Calculated properties

[r²SCAN+rVV10] La4BiCl5 in C2/m: shortest La–Cl bond length = 2.90 angstrom, shortest La–Bi bond length = 3.16 angstrom